Simulation summary

low-density a-InGaZnO<sub>4</sub> (ρ = 5.24 g/cm³), O atom (bonded to 2 In and 1 Zn; 3.68 Å from the defect) at an O vacancy holding one H (charge -1; as H on metal; the missing O was bonded to 2 Ga and 1 Zn; nearest metals Ga at 1.4 Å, Ga at 1.4 Å, Zn at 1.9 Å, Ga at 3.8 Å and In at 3.8 Å) by r2SCAN meta-GGA (remark: such values missed their lab check; a learned potential made the glass; metals trap two of the electrons, and in HSE06 such forms are almost never as stable as charge +1) => quadrupole coupling C_Q of ¹⁷O 4.59 MHz, field-gradient asymmetry η 0.30